According to SOGGA11-X, Ba<sub>3</sub>SrHf<sub>2</sub>Se<sub>8</sub> [Pm, No. 6] has a calculated E<sub>g</sub> of 4.68 eV.

At the HSE06 hybrid DFT level, SnAs4S7 [Cm] shows a calculated E<sub>g</sub> of 0.88 eV.

At the r²SCAN+rVV10 level, Zr<sub>6</sub>VSb<sub>2</sub> [P31m, No. 157] shows a density of states within about 0.4 eV of the Fermi energy of 0.803 states/eV per atom.

According to DFT (PBEsol), a substitutional Ga impurity at the Pb site in PbCdSn<sub>2</sub>Te<sub>4</sub> [P2/m, No. 10] (1 in 4) has a substitution energy E<sub>sub</sub> of 0.46 eV.

According to DFT-LDA, the (110) surface of Mg4ZnIn5 [P4/mmm] (8.9 Å film) has a density of states within about 0.2 eV of the Fermi energy of 0.427 states/eV per atom.

At the r2SCAN meta-GGA level, Ge3Si7C2 [Cm] shows a length of lattice vector a of 12.10 Å, a length of lattice vector b of 3.615 Å and a c lattice constant of 10.33 Å.

According to DFT (PBEsol), a (010)-oriented surface of Sc<sub>3</sub>NO<sub>3</sub> [P2<sub>1</sub>/m, No. 11] (4.7 Å film) has a VBM depth below vacuum of 5.03 eV.

At the r²SCAN+D3(BJ) level, Cl substituting for S in NbWSSe3 [Pmn21] (1 in 4) shows a density of states within about 0.4 eV of the Fermi energy of 0.352 states/eV per atom.

According to HSE06 hybrid DFT, Hf substituting for Ca (16-fold site) in Ca3Au2Ga7 [C2/m] (1 in 9) has a density of states within about 0.4 eV of the Fermi energy of 0.289 states/eV per atom.

According to r2SCAN meta-GGA, a (100)-oriented surface of rubidium difluoroiodate [Pca2<sub>1</sub>, No. 29] (8.4 Å film) has a conduction band minimum below the vacuum level of 2.06 eV.

According to TM, TaWS<sub>2</sub>Se<sub>2</sub> [Cm, No. 8] has a density of states within about 0.2 eV of the Fermi energy of 0.449 states/eV per atom.

According to r2SCAN meta-GGA, BeZn<sub>3</sub>SeTe<sub>3</sub> [Cm, No. 8] has an elastic Debye temperature θ<sub>D</sub> of 259.0 K.

According to r2SCAN meta-GGA, a substitutional Rh impurity at the Ir site (13-fold site) in Ir<sub>3</sub>Si [I4/mcm, No. 140] (16.7% Rh) has a density of states within about 0.4 eV of the Fermi energy of 0.603 states/eV per atom.

At the PET-OMAD-S (machine-learned potential) level, a neutral missing Ba atom (9-fold site) in Ba<sub>3</sub>Sc<sub>2</sub>O<sub>7</sub> [I4/mmm, No. 139] (60-atom cell, from the pure elements) shows an E<sub>f</sub> of 8.41 eV.

According to DFT-LDA, a (100)-oriented surface of alpha-magnesium sesquicarbide (7.9 Å film) has a conduction band minimum below the vacuum level of 3.97 eV.

According to HSE06 hybrid DFT, a neutral P vacancy (site 2 of 5) in Ga8P5As3 [R3m] (48-atom cell) has a calculated widest DOS gap near the Fermi level E<sub>F</sub> of 0.372 eV and a calculated electronic gap between occupied and empty levels of 0.000 eV.

At the HSE06 hybrid DFT level, a (11-20)-oriented surface of Cu<sub>3</sub>Al<sub>4</sub> [R3m, No. 160] (6.8 Å film) (remark: doubtful) shows a density of states within about 0.2 eV of the Fermi energy of 0.371 states/eV per atom.

According to mBEEF, a neutral Hf vacancy in Hf2NbC3 [I4/mmm] (30-atom cell, from the pure elements) (remark: doubtful: it includes the strain energy of another functional's geometry) has an E<sub>f</sub> of 7.60 eV.

According to PET-OMat-S (machine-learned potential), HfWO<sub>4</sub> [I4<sub>1</sub>md, No. 109] has a lowest zone-center optical phonon frequency (negative if imaginary) of -146.4 cm-1.

At the r2SCAN meta-GGA level, AuZn2Ga [P4/mmm] shows a formation energy per atom of -0.10 eV per atom.

Experiment gives bulk AuAl (phase not stated) a band gap of 0 eV (metallic, no gap). At the MGGAC level, a (010)-oriented surface of AuAl [Pnma, No. 62] (8.8 Å film) shows a calculated E<sub>g</sub> of 0.00 eV.

According to HSE06 hybrid DFT, the (100) surface of IrZn8 [I4/mmm] (16.3 Å film) (remark: doubtful: it includes the strain energy of another functional's geometry) has a surface formation energy of 0.92 J m⁻².

According to SG4, a substitutional Sn impurity at the Si site (next to 2 Co, 2 Ni and 6 Si) in RuCo<sub>2</sub>Ni<sub>2</sub>Si<sub>10</sub> [I4/mmm, No. 139] (5% Sn) (remark: doubtful: the cells may differ in a second way, such as a distortion that only some of them made, so their differences needn't come from the stated change) has a density of states within about 0.4 eV of the Fermi energy of 0.301 states/eV per atom.

According to r2SCAN meta-GGA, a (11-20)-oriented surface of InSnSb [P3m1, No. 156] (6.4 Å film) has a surface formation energy of 0.36 J m⁻².